amorphous Al<sub>2</sub>O<sub>3</sub> with a surface F density of 7.2 nm⁻², reaction HfCl4 → HfCl3* + Cl*, surface cell area 1.11 nm², p = 10 Pa by transition-state theory on HSE06-D3(BJ)//r2SCAN+rVV10 (remark: r2SCAN+rVV10 missed its lab check on sticking probabilities; an unconfirmed saddle; one patch of a glass that a learned potential made; the slab has a lower form; with estimated vibrations) => log10 of the reverse rate constant in s⁻¹ (250 °C) 7.2
amorphous HfO2 with 6.7 OH per nm², reaction O-H* + Hf(NMe2)4 → O-Hf(NMe2)3* + HNMe2 (Hf(NMe2)4 = tetrakis(dimethylamido)hafnium) at a full inhibitor layer of 1,2,4-triazole (bound by triazole + OH* → C2H2N3* + H2O; 4.2 per nm²), less one molecule per cell,, 1.19 nm² cell by r2SCAN+rVV10 (remark: not checked against measurements; one patch of a glass that a learned potential made; the top may be a constrained point on the way into the layer) => transition-state energy (relative to the separated reactants) -0.54 eV, activation barrier (from the adsorbed state) 0.69 eV, shift of the transition-state energy by the inhibitor (inhibited less uninhibited surface, each at its best site) 1.52 eV
bare ruthenium(0001), reaction C8H20NSi* + H2O → SiMe2(nBu)(NMe2) + OH* at a full inhibitor layer of butyl(dimethylamino)dimethylsilane (bound by SiMe2(nBu)(NMe2) → SiC8H20N* + ½ H2; 1.9 per nm²), surface cell area 1.57 nm², p = 10 Pa by transition-state theory on r2SCAN+rVV10 (remark: this method missed its lab check on layers' densities and losses; the loss may only thin the layer) => log10 of the net rate per site in s⁻¹, ignoring competing reactions (150 °C) -3.8, log10 of the net rate per site in s⁻¹, ignoring competing reactions (250 °C) -2.7, log10 of the net rate per site in s⁻¹, ignoring competing reactions (350 °C) -1.9, log10 of the net rate per site in s⁻¹, ignoring competing reactions (450 °C) -1.4
O-precovered W(110) (θ = 0.5 ML, threefold hollows, 2×1 structure), MoO2Cl2 adsorbed on a full inhibitor layer of (dimethylamino)trimethylsilane (bound by SiMe3(NMe2) → SiC3H9* + C2H6N*; 1.2 per nm²), less one molecule per cell,, surface cell area 1.70 nm², p = 10 Pa by transition-state theory on optB88-vdW//r2SCAN+rVV10 (remark: not checked against measurements; with estimated vibrations) => log10 of the equilibrium fractional coverage by the intact molecule, ignoring reactions (400 °C) -0.3
bare platinum(111), reaction C6H9* + H2 → hexyne + H* at a full inhibitor layer of 3-hexyne (bound by hexyne → C6H9* + ½ H2; 3.0 per nm²), surface cell area 1.67 nm², p = 10 Pa by transition-state theory on r2SCAN+rVV10 (remark: this method missed its lab check on layers' densities and losses) => Arrhenius activation energy of the reaction from the adsorbed state (250 °C) 0.55 eV, log10 of the prefactor of the reaction from the adsorbed state in s⁻¹ (250 °C) 10.4, log10 of the rate constant of the reaction from the adsorbed state in s⁻¹ (250 °C) 5.1, log10 of the reverse rate constant in s⁻¹ (250 °C) 1.1, Arrhenius activation energy of desorption of the gaseous product (250 °C) 2.36 eV, log10 of the prefactor of desorption of the gaseous product in s⁻¹ (250 °C) 20.4
hydroxylated m-ZrO<sub>2</sub>(-111) with 4.5 × 10¹⁴ bridging OH/cm², reaction O-H* + MoO2(acac)2 → O-MoO2(acac)* + Hacac (MoO2(acac)2 = bis(acetylacetonato)dioxomolybdenum), surface cell area 1.33 nm², p = 10 Pa by transition-state theory on rev-vdW-DF2//r2SCAN+rVV10 (remark: this method missed its lab check on sticking probabilities; with estimated vibrations) => log10 of the reverse rate constant in s⁻¹ (250 °C) -2.1, log10 of the reaction probability per collision (250 °C) -0.1
α-cristobalite SiO2(101) with 4.9 single silanols per nm², reaction Ru(tmm)(CO)3 → Ru(tmm)(CO)2* + CO (Ru(tmm)(CO)3 = tricarbonyl(trimethylenemethane)ruthenium) at a full inhibitor layer of (dimethylamino)trimethylsilane (bound by SiMe3(NMe2) + H* → SiC3H9* + C2H7N; 2.5 per nm²), 1.63 nm² cell, gas at 10 Pa by transition-state theory on rev-vdW-DF2//r2SCAN+rVV10 (remark: not checked against measurements; with estimated vibrations) => log10 of the net rate per site in s⁻¹, ignoring competing reactions (150 °C) -28.7, log10 of the net rate per site in s⁻¹, ignoring competing reactions (250 °C) -23.2, log10 of the net rate per site in s⁻¹, ignoring competing reactions (350 °C) -19.5
Si(100)-(2×1) with Cl-Si-Si-Cl surface dimers (one Cl per dimer atom), (1-ethyl-1,4-cyclohexadiene)(ethylbenzene)ruthenium adsorbed, surface cell area 1.18 nm², p = 10 Pa by transition-state theory on HSE06-D3(BJ)//r2SCAN+rVV10 (remark: not checked against measurements; an electron probably moves on adsorption; crowded by its periodic images; its electronic state is in doubt) => log10 of the equilibrium fractional coverage by the intact molecule, ignoring reactions (250 °C) -7.9
amorphous Si2N2O with 1.7 NH2, 3.4 OH and 3.4 NH per nm², reaction N-H* + Mo(PhEt)2 → N-Mo(PhEt)(PhEt·H)* (Mo(PhEt)2 = bis(ethylbenzene)molybdenum), 1.18 nm² cell by rev-vdW-DF2//r2SCAN+rVV10 (remark: not checked against measurements; its edge-sharing tetrahedra may be unusually reactive; one patch of a glass that a learned potential made; the slab has a lower form) => reaction energy (from the separated reactants to the adsorbed products) 0.86 eV
w-CoO(0001) with a bridging OH density of 5.7 × 10¹⁴ cm⁻² (Co native oxide model), bis(ethylcyclopentadienyl)ruthenium adsorbed on a full inhibitor layer of butylphosphonic acid (bound by BuPO3H2 → PC4H10O3* + H*; 2.8 per nm²), surface cell area 1.40 nm², p = 10 Pa by transition-state theory on r2SCAN+rVV10 (remark: not checked against measurements; with estimated vibrations) => log10 of the equilibrium fractional coverage by the intact molecule, ignoring reactions (250 °C) -5.7
hydroxylated rutile SnO2(110), with 4.7 terminal OH and 4.7 bridging OH per nm², MoCl5 adsorbed on a full inhibitor layer of (dimethylamino)trimethylsilane (bound by SiMe3(NMe2) + H* → SiC3H9* + C2H7N; 2.3 per nm²), 1.29 nm² cell by transition-state theory on HSE06-D3(BJ)//r2SCAN+rVV10 (remark: not checked against measurements; sensitive to the slab's thickness; with estimated vibrations) => log10 of the rate constant of molecular desorption in s⁻¹ (250 °C) 12.9
bare Rh(111), reaction MoO2Cl2 → MoO2Cl* + Cl* at a full inhibitor layer of (dimethylamino)trimethylsilane (bound by SiMe3(NMe2) → SiC5H14N* + ½ H2; 2.0 per nm²), 0.99 nm² cell, gas at 10 Pa by transition-state theory on r2SCAN+rVV10 (remark: not checked against measurements; r2SCAN+rVV10's magnetism here may be an artefact; with estimated vibrations) => Arrhenius activation energy of the reaction from the adsorbed state (400 °C) 1.09 eV, log10 of the prefactor of the reaction from the adsorbed state in s⁻¹ (400 °C) 13.2, log10 of the rate constant of the reaction from the adsorbed state in s⁻¹ (400 °C) 5.0, log10 of the reverse rate constant in s⁻¹ (400 °C) 0.2, log10 of the forward rate per site in s⁻¹, ignoring the reverse reaction (400 °C) 4.1